Calculated properties

Within r2SCAN+rVV10, anatase TiO2 with magnesium replacing 1 of the titanium atoms and 1 magnesium interstitial in every 8 formula units (most stable arrangement identified, P1 cell fully relaxed at 0 GPa) (remark: not checked against measurements) is found to have an O contribution to the valence band maximum of 0.96, a titanium character of the conduction-band-edge states of 0.94 and an oxygen character of the conduction-band-edge states of 0.06. Within r2SCAN+rVV10, Hf-alloyed SrTiO3 perovskite with 1 Hf on the Ti sublattice per 4 formula units (film orientation: (001), biaxial strain: -2%, SG: P4) (remark: not checked against measurements; for one orientation of the dopants) is found to have an O contribution to the valence band maximum of 0.97 and a titanium character of the conduction-band-edge states of 0.96. Within r2SCAN+rVV10, Ce-doped anatase TiO2 (1 Ce replacing Ti per 16 f.u.) (SG C2, stress = 0) (remark: not checked against measurements) is found to have an O contribution to the valence band maximum of 0.95, a titanium character of the conduction-band-edge states of 0.88 and a cerium character of the conduction-band-edge states of 0.10. the 8-formula-unit perovskite SrTiO3 cell containing 1 Al in place of Ti and 1 H on interstitial sites (most stable arrangement identified, P1 cell fully relaxed at 0 GPa) was studied in r2SCAN+rVV10 (remark: not checked against measurements), where its O contribution to the valence band maximum equals 0.97 and its titanium character of the conduction-band-edge states equals 0.95. a (110) superlattice of perovskite SrTiO3 and BaZrO3 (3 and 1 cation planes in turn, stress-free, space group Pmc21) was studied in r2SCAN+rVV10 (remark: not checked against measurements), where its O contribution to the valence band maximum equals 0.99, its titanium character of the conduction-band-edge states equals 0.87 and its zirconium character of the conduction-band-edge states equals 0.07. anatase TiO2 with 2 Ga for Ti and 1 Mo for Ti in 8 formula units (lowest arrangement found, stress-free, space group Cm) was studied in r2SCAN+rVV10 (remark: not checked against measurements), where its O contribution to the valence band maximum equals 0.96, its titanium character of the conduction-band-edge states equals 0.49, its molybdenum character of the conduction-band-edge states equals 0.34 and its oxygen character of the conduction-band-edge states equals 0.13. TiO2:Al (rutile, 2 Al_Ti + 1 V_O in 8 f.u.) (lowest-energy arrangement considered, -2% biaxial epitaxial strain, (101) film, SG P1) was studied in r2SCAN+rVV10 (remark: not checked against measurements), where its O contribution to the valence band maximum equals 0.98, its titanium character of the conduction-band-edge states equals 0.90 and its oxygen character of the conduction-band-edge states equals 0.08. Within r2SCAN+rVV10, anatase-structured TiO2 ((001) film coherently strained to CaRuO3, space group I41/amd) (remark: not checked against measurements) is found to have an O contribution to the valence band maximum of 0.97 and a titanium character of the conduction-band-edge states of 0.98. Within r2SCAN+rVV10, CaTiO3 in the perovskite structure with 2 La and 2 Al substituting for Ca and Ti, respectively, per 8 f.u. (P1, one SQS, σij = 0) (remark: not checked against measurements) is found to have an O contribution to the valence band maximum of 0.96, a titanium character of the conduction-band-edge states of 0.92 and an oxygen character of the conduction-band-edge states of 0.05. anatase-structured TiO2 ((001) film coherently strained to SrVO3, space group I41/amd) was studied in r2SCAN+rVV10 (remark: not checked against measurements), where its O contribution to the valence band maximum equals 0.97 and its titanium character of the conduction-band-edge states equals 0.98. Within r2SCAN+rVV10, a superlattice of alternating (110) layers of rock-salt SrO and BaO (2 and 1 cation planes in turn, stress-free, space group Immm) (remark: not checked against measurements) is found to have an O contribution to the valence band maximum of 0.87, a Ba contribution to the valence band maximum of 0.12, a strontium character of the conduction-band-edge states of 0.66 and a barium character of the conduction-band-edge states of 0.32. CaZrO3 with the perovskite structure (stress-free Pnma structure) was studied in r2SCAN+rVV10 (remark: not checked against measurements), where its O contribution to the valence band maximum equals 0.96, its zirconium character of the conduction-band-edge states equals 0.86, its oxygen character of the conduction-band-edge states equals 0.08 and its calcium character of the conduction-band-edge states equals 0.06. anatase TiO2 ((101) film at -1% biaxial strain, space group C2/m) was studied in r2SCAN+rVV10 (remark: not checked against measurements), where its O contribution to the valence band maximum equals 0.97 and its titanium character of the conduction-band-edge states equals 0.98. LaScO3 with the perovskite structure ((111) film, +2% epitaxial strain, P21/c structure) was studied in r2SCAN+rVV10 (remark: not checked against measurements), where its O contribution to the valence band maximum equals 0.95, its scandium character of the conduction-band-edge states equals 0.58 and its lanthanum character of the conduction-band-edge states equals 0.38. LaAlO3 with the perovskite structure ((111) film, -2% epitaxial strain, C2/m structure) was studied in r2SCAN+rVV10 (remark: not checked against measurements; its symmetry isn't settled), where its O contribution to the valence band maximum equals 0.95, its lanthanum character of the conduction-band-edge states equals 0.88 and its oxygen character of the conduction-band-edge states equals 0.12. CaHfO3 with the perovskite structure ((001) film, +1% epitaxial strain, P21/m structure) was studied in r2SCAN+rVV10 (remark: not checked against measurements), where its O contribution to the valence band maximum equals 0.95, its Hf contribution to the valence band maximum equals 0.05, its hafnium character of the conduction-band-edge states equals 0.84, its calcium character of the conduction-band-edge states equals 0.09 and its oxygen character of the conduction-band-edge states equals 0.08. Within r2SCAN+rVV10, perovskite CaTiO3 with 3 La for Ca and 3 Al for Ti in 8 formula units (one quasi-random cell, stress-free, space group P1) (remark: not checked against measurements) is found to have an O contribution to the valence band maximum of 0.96 and a titanium character of the conduction-band-edge states of 0.94. Al-substituted rutile TiO2 with interstitial hydrogen (8-f.u. supercell, 1 Al_Ti, 1 H_i) (lowest-energy arrangement considered, +2% biaxial epitaxial strain, (110) film, SG P1) was studied in r2SCAN+rVV10 (remark: not checked against measurements), where its O contribution to the valence band maximum equals 0.98, its titanium character of the conduction-band-edge states equals 0.95 and its oxygen character of the conduction-band-edge states equals 0.05. a rutile-based superlattice of TiO2 and ZrO2 layered parallel to the (001) plane (period: 2 + 2 cation planes, stress: zero, space group: I-4) was studied in r2SCAN+rVV10 (remark: not checked against measurements), where its O contribution to the valence band maximum equals 0.99, its titanium character of the conduction-band-edge states equals 0.84, its zirconium character of the conduction-band-edge states equals 0.11 and its oxygen character of the conduction-band-edge states equals 0.05. Within r2SCAN+rVV10, rutile TiO2 ((100) film strained 50% of the way to the lattice of SnO2, space group Pnn2) (remark: not checked against measurements) is found to have an O contribution to the valence band maximum of 0.99, a titanium character of the conduction-band-edge states of 0.95 and an oxygen character of the conduction-band-edge states of 0.05. Within r2SCAN+rVV10, a superlattice of alternating (110) layers of rock-salt SrO and BaO (3 and 1 cation planes in turn, stress-free, space group Pmmm) (remark: not checked against measurements) is found to have an O contribution to the valence band maximum of 0.87, a Ba contribution to the valence band maximum of 0.12, a strontium character of the conduction-band-edge states of 0.76 and a barium character of the conduction-band-edge states of 0.22. Within r2SCAN+rVV10, a SrTiO3–BaTiO3 perovskite superlattice with (111) orientation (period: 1 + 3 cation planes, stress: zero, space group: R3m) (remark: not checked against measurements) is found to have an O contribution to the valence band maximum of 0.99, a titanium character of the conduction-band-edge states of 0.90 and an oxygen character of the conduction-band-edge states of 0.08. a perovskite SrTiO3 supercell of 8 formula units with 1 Ti replaced by Sr and 1 O removed (most stable arrangement identified, P1 cell fully relaxed at 0 GPa) was studied in r2SCAN+rVV10 (remark: not checked against measurements), where its O contribution to the valence band maximum equals 0.94, its Sr contribution to the valence band maximum equals 0.05, its titanium character of the conduction-band-edge states equals 0.90 and its oxygen character of the conduction-band-edge states equals 0.08. Within r2SCAN+rVV10, Ba2ZrO4 (Ruddlesden-Popper) ((001) film, +2% epitaxial strain, P42/ncm structure) (remark: not checked against measurements) is found to have an O contribution to the valence band maximum of 0.93, a Ba contribution to the valence band maximum of 0.06, a zirconium character of the conduction-band-edge states of 0.90 and a barium character of the conduction-band-edge states of 0.07.